Computed values

When Li on Ga's site next to N on O's site in beta-Ga2O3 [C2/m] (charge 0, spin 1/2, on the O site with 3 Ga at a mean 1.91 Å and the Ga site with 6 O at a mean 2.00 Å, about C1 symmetry, nucleus: Ga with 4 O at 1.80 to 1.96 Å, 2.78 Å from the atom with the most spin) is calculated with PBEsol on HSE06 geometries (remark: the isotropic part lacks core polarization), the isotropic ⁶⁹Ga hyperfine coupling a is -10.3 MHz and the axial ⁶⁹Ga hyperfine coupling b (A∥ = a + 2b) is 1.27 MHz.

When Fe_Ga–In_Ga in wurtzite GaN [P6_3mc] (charge 0, spin 5/2, about Cs symmetry, nucleus: Ga with 4 N at 1.94 to 1.96 Å, 3.19 Å from the atom with the most spin, mean of 2 alike) is calculated with r²SCAN on HSE06 geometries (remark: the isotropic part lacks core polarization; in a test radical the isotropic part was over 25% off the all-electron value), the isotropic ⁶⁹Ga hyperfine coupling a is 7.13 MHz and the axial ⁶⁹Ga hyperfine coupling b (A∥ = a + 2b) is 1.03 MHz.